First-principles data

Task: estimate the TASK result for a •Si≡O_3 centre near the Si(001)/SiO₂ interface (model 3) (in the amorphous SiO₂, 3.6 Å away from interface 2) (remark: one site in one model; shallow levels aren't counted).
Answer: stable charge across the gap of Si 0.00 e

Q: What does DFT-r2SCAN give for a regular Si atom (as a self-trapping site) near the interface of HfO2/SiO2 on Si(001) (0.9 Å into the amorphous SiO2 from interface 3, the second interface of SiO2 with HfO2, at a site bonded to 4 O) (remark: one site in one model; shallow levels aren't counted)?
A: The stable charge across the gap of Si is 0.00 e.

Q: What does TASK give for V_O defect in the interface region of Al₂O₃ on Si(001) (0.2 Å into the amorphous Al2O3 from interface 1, the upper (001) face of Si against Al2O3) (remark: one site in one model; shallow levels aren't counted)?
A: The stable charge across the gap of Si is 0.00 e.

Task: estimate the DFT-r2SCAN result for V_N defect in the interface region of Si₄O₅N₂ on Si(001) (z = 3.7 Å into a-Si₄O₅N₂ (z = 0 at interface 2), bonding neighbors: 3 Si) (remark: one site in one model; shallow levels aren't counted; the defect moves or rebonds away from this site).
Answer: stable charge across the gap of Si 1 e

Task: estimate the DFT-r2SCAN result for interstitial H near the HfO₂/Si(001) interface (6.9 Å into the amorphous HfO2 from interface 2, the lower (001) face of Si against HfO2, bonded to 1 O at charge +1, bonded to 2 Hf at charge -1) (remark: one site in one model; shallow levels aren't counted).
Answer: stable charge across the gap of Si 1 e